Calculated properties

With ωB97M-V//PBE0-D3(BJ), we obtain for the gas-phase reaction AlMe3(NCMe) → AlMe3 + MeCN (NCMe: acetonitrile) (remark: this method missed its lab check) a bond strength as the dissociation enthalpy at T = 298 K of 68.4 kJ mol⁻¹, a reaction Gibbs free energy at 298 K and 1 bar of 24 kJ mol⁻¹, a reaction Gibbs free energy at 500 K and 1 bar of -6 kJ mol⁻¹ and a reaction Gibbs free energy at 700 K and 1 bar of -36 kJ mol⁻¹. Calculations on gaseous Al(N(CH3)2)2(hfac) (10 Pa in 100 Pa of N2, hfac: hexafluoroacetylacetonate) with unimolecular rate theory on ωB97M-V//PBE0-D3(BJ) (remark: this method missed its lab check on main-group rates) yield a log10 of the upper limit to the total single-step unimolecular decomposition rate in s⁻¹ at 100 °C of -18.2, a log10 of the upper limit to the total single-step unimolecular decomposition rate in s⁻¹ at 200 °C of -11.5, a log10 of the upper limit to the total single-step unimolecular decomposition rate in s⁻¹ at 300 °C of -6.7, a log10 of the upper limit to the total single-step unimolecular decomposition rate in s⁻¹ at 400 °C of -2.9 and a conservative (lower-bound) decomposition temperature, total one-step unimolecular rate of 0.01 s⁻¹ of 425 °C. With B2GP-PLYP-D3(BJ)//ωB97X-D3(BJ), we obtain for the gas-phase dissociation Ti(vinyl)(OMe)3 → Ti(vinyl)(OMe)2 + OCH3 (remark: not checked against measurements) a BDE(0 K) of 4.43 eV. With transition-state theory on rev-vdW-DF2//r2SCAN+rVV10, we obtain for Hf(NO3)4 adsorbed on amorphous Ta$_{2}$O$_{5}$ surface bearing 4.7 OH groups per nm² (A = 1.27 nm² per cell) (remark: not checked against measurements; one patch of a glass that a learned potential made; the slab has a lower form) an Arrhenius activation energy for molecular desorption (250 °C) of 1.91 eV, a log10 of the molecular desorption rate constant in s⁻¹ at 150 °C of -2.4, a log10 of the molecular desorption rate constant in s⁻¹ at 250 °C of 2.0, a log10 of the molecular desorption rate constant in s⁻¹ at 350 °C of 5.0 and a log10 of the molecular desorption rate constant in s⁻¹ at 450 °C of 7.1. With DFT-LDA, we obtain for polar orthorhombic (Pca21) Hf0.5Zr0.5O2 with Ta on 6.25% of the cation sites and N on 3.12% of the anion sites (stress-free, one quasi-random Hf15Zr15Ta2O62N2 cell, single domain, axis 1 the long one and 3 along the polarization as counted from fluorite) (remark: not checked against measurements) a C$_{11}$ of 419 GPa, a C$_{22}$ of 413 GPa, a C$_{33}$ of 400 GPa, a C$_{23}$ of 141 GPa, a C$_{13}$ of 133 GPa and a C$_{12}$ of 169 GPa. Calculations on an N atom (bonded to 3 H, and to Mg of the surface) of intact adsorbed NH3 on bare MgO(100) surface (coverage 0.71 × 10¹⁴ cm⁻²) with PBEsol ΔSCF on r2SCAN+rVV10 geometries yield a BE(N 1s) relative to E$_{vac}$ of the surface prior to adsorption (single-line experimental calibration) of 405.22 eV. With r2SCAN+rVV10, we obtain for hexagonal wurtzite GaN with a cation-site Be fraction of 4.17% and an anion-site O fraction of 4.17% (fully relaxed, single Ga$_{46}$Be$_{2}$N$_{46}$O$_{2}$ SQS, single domain) a clamped-ion piezoelectric constant e33 of -0.85 C/m², a piezoelectric tensor component e33, internal-displacement contribution of 1.70 C/m² and a frozen-ion elastic constant C33 of 465 GPa. With CCSD(T) with measured sublimation enthalpies and rev-vdW-DF2's formation energy of the solid, we obtain for the reaction TaCp(CO)4(g) + 5/3 [AlH(CH3)2]3(g) → Al3Ta(s) + 2 Al(CH3)3(g) + CpH(g) + 4 CO(g) + 4 CH4(g) an enthalpy change of the reaction at 298 K of 0.84 eV.